Simulation summary

At the DFT (r2SCAN) level, V$_{2}$NiH$_{6}$ (Cm) shows a shear modulus μ of 49 GPa and a Young's modulus of 127 GPa.
According to DFT (PBEsol), Mo$_{3}$Fe (Pm-3n) has a mean atomic volume of 14 Å^3/atom.
According to r2SCAN+rVV10, a (100)-oriented ordered CdTe$_{0.5}$Se$_{0.5}$ surface (P-4m2) has a surface energy of 0.4 J/m^2.
At the r2SCAN+rVV10 level, Sr$_{4}$As$_{2}$Te (I-42d) shows a ΔE$_{f}$ of -1.6 eV per atom.
According to hybrid DFT (HSE06), K$_{9}$SrMo$_{5}$ReO$_{24}$ (P1) has a mean atomic volume of 20 Å^3/atom.
According to DFT (r2SCAN), Mg$_{2}$ZrO$_{3}$ (I-4m2) has a ΔE$_{f}$ of -2.8 eV per atom.
According to DFT (PBEsol), Nb$_{2}$Fe (P4$_{2}$/mnm) has a ΔE$_{f}$ of -0.1 eV per atom.
At the DFT (r2SCAN) level, YMnSi (P4/nmm) shows a ρ of 4.93 g/cm³, a decomposition energy ΔE$_{d}$ (compound minus competing phases) of -15 meV/atom, an E$_{coh}$ per atom of 4.68 eV per atom and a N(E$_{F}$) of 0.38 per eV per atom.